{"formula": "O(2×2)/Ru(0001) surface with hcp-site O at 1/4 ML coverage", "case": "C atom (bonded to 3 H and Hf) of intact adsorbed HfCp2Me2, adsorbed at a surface density of 0.99 × 10¹⁴ per cm²", "xc": "r²SCAN on r²SCAN+rVV10 geometries", "remark": "at best metastable, as a reacted form is lower", "Bader charge of C (ground state) [e]": -0.44}
{"formula": "clean Si(100)-p(2×2) with buckled dimers", "case": "C atom (in C5H7O; bonded to O and 2 C) of reacted acetylacetone (enol) (split into C5H7O (on Si) and OH (on Si)), adsorbed at a surface density of 0.85 × 10¹⁴ per cm²", "xc": "r²SCAN on r²SCAN+rVV10 geometries", "remark": "other products may be lower; less sure, as electrons probably drifted into a level that the hole pulls down", "Bader charge of C (with the core hole, counting its charge) [e]": -0.38, "adsorbate's gain of Bader electrons with the core hole (which overstates the charge transfer)": 0.88}
{"formula": "gaseous ethanethiol (EtSH)", "case": "C atom (bonded to 2 H, C and S), single molecule in vacuum", "xc": "r²SCAN on r²SCAN+rVV10 geometries", "Bader charge of C (ground state) [e]": -0.09, "Bader charge of C (with the core hole, counting its charge) [e]": -1.10}
{"formula": "clean monoclinic ZrO2(-111) slab", "case": "C atom (in C9H24HfN3; bonded to 2 H, N and C; one of 3 alike) of the adsorbed product of the step Hf(NEtMe)4 → Hf(NEtMe)3* + NEtMe*, adsorbed at a surface density of 0.75 × 10¹⁴ per cm²", "xc": "r²SCAN on r²SCAN+rVV10 geometries", "remark": "the product may have lower forms", "Bader charge of C (ground state) [e]": 0.40, "Bader charge of C (with the core hole, counting its charge) [e]": -0.73, "adsorbate's gain of Bader electrons with the core hole (which overstates the charge transfer)": 0.17, "range of the initial-state C 1s shifts over the like atoms (highest less lowest) [eV]": 0.20}
{"formula": "α-cristobalite SiO2(101) slab with single (Q3) silanols at a coverage of 4.9 nm⁻²", "case": "C atom (in C2H6GaO3; bonded to 3 H and Ga) of the adsorbed product of the step O-GaMe2* + O3 → O-GaMe(CH2-OOOH)* (earlier: GaMe3 binds at O-H and loses Me as CH4), adsorbed at a surface density of 0.61 × 10¹⁴ per cm²", "xc": "r²SCAN on r²SCAN+rVV10 geometries", "remark": "the product may have lower forms", "Bader charge of C (ground state) [e]": -0.42, "Bader charge of C (with the core hole, counting its charge) [e]": -1.20, "adsorbate's gain of Bader electrons with the core hole (which overstates the charge transfer)": 0.11}
{"formula": "NH2/NH-terminated β-Si3N4(0001) with 6.0 NH2 nm⁻² and 6.0 NH nm⁻²", "case": "C atom (in CH5GaN; bonded to 3 H and Ga) of the adsorbed product of the step N-GaMe2* + NH3 → N-GaMe(NH2)* + CH4 (earlier: GaMe3 binds at N-H and loses Me as CH4), adsorbed at a surface density of 0.67 × 10¹⁴ per cm²", "xc": "r²SCAN on r²SCAN+rVV10 geometries", "remark": "the product may have lower forms", "Bader charge of C (ground state) [e]": -0.37, "Bader charge of C (with the core hole, counting its charge) [e]": -1.21, "adsorbate's gain of Bader electrons with the core hole (which overstates the charge transfer)": 0.20}
{"formula": "bare TiSi2 (001) substrate (C54 phase)", "case": "C atom (in C3H9Pt; bonded to 3 H and Pt, and to Ti of the surface; one of 2 alike) of reacted Pt(MeCp)Me3 (split into C3H9Pt (on Si and Ti) and C6H7 (on Ti)), adsorbed at a surface density of 0.64 × 10¹⁴ per cm²", "xc": "r²SCAN on r²SCAN+rVV10 geometries", "remark": "the thin slab distorts; the surface is metastable, as it has a lower form; other products may be lower", "Bader charge of C (ground state) [e]": -0.34, "Bader charge of C (with the core hole, counting its charge) [e]": -1.13, "adsorbate's gain of Bader electrons with the core hole (which overstates the charge transfer)": 0.60, "range of the initial-state C 1s shifts over the like atoms (highest less lowest) [eV]": 0.17}
{"formula": "β-Ga2O3", "sg": "C2/m", "case": "C on O's site next to C on O's site, charge +2, on the O site with 3 Ga at 1.84 to 1.94 Å, atom: C with 1 C at 1.25 Å and 1 Ga at 2.01 Å, part of the defect", "xc": "DFT-r2SCAN", "remark": "leaves out electrons in basins with no nucleus", "Bader charge of C (ground state) [e]": -0.08}